DFT results

Calculations on lanthanum and germanium co-doped monoclinic Hf0.5Zr0.5O2 (P21/c) on 6.25% and 3.12% of cation sites respectively, with 1.56% of O sites vacant for charge compensation (stress-free, Zr15Hf14La2GeO63 SQS supercell, one configuration) with r2SCAN+rVV10 (remark: not checked against measurements) yield an energy relative to the polar Pca21 phase of -16.9 meV per formula unit.
With RPBE//r2SCAN+rVV10, we obtain for the reaction Mg* + Cl* + HNMe2(g) → Mg(NMe2)* + HCl(g) at a top Mg atom (originally bonded to 5 Cl) on MgCl2 (10-14) surface (surface unit cell of 1.56 nm²) (remark: not checked against measurements) a reaction energy of the ligand's uptake of 1.37 eV.
With rev-vdW-DF2, we obtain for the reaction Mo(PhEt)2(g) + 22 CH3CH2OH(g) → Mo(s) + 22 CH3CHO(g) + 16 CH4(g) (PhEt: ethylbenzene) (remark: this method missed its lab check, putting depositions too far uphill) an electronic reaction energy of 3.05 eV, a reaction free energy with each gas at 1 bar (200 °C) of -10.83 eV, a reaction free energy with each gas at 1 bar (300 °C) of -13.17 eV and a reaction free energy with each gas at 1 bar (400 °C) of -15.50 eV.
With transition-state theory on r2SCAN+rVV10, we obtain for the reaction SiH4(g) → SiH3* + H* (dissociative adsorption) at two neighbouring atoms of a step's edge (bare Si and bare Si) on otherwise H-passivated 4H-SiC(000-1) surface with bilayer-high steps (surface cell area 2.62 nm²) (remark: this method missed its lab check on barriers; a barrierless path may exist; a spin crossing wasn't calculated; a structure isn't fully relaxed; its electronic state is in doubt) a log10 of the rate of crossing the barrier in s⁻¹ (from the gas at 1 Torr, per free site, 1100 °C) of 3.9, a log10 of the rate of crossing the barrier in s⁻¹ (from the gas at 1 Torr, per free site, 1350 °C) of 3.9 and a log10 of the rate of crossing the barrier in s⁻¹ (from the gas at 1 Torr, per free site, 1600 °C) of 4.0.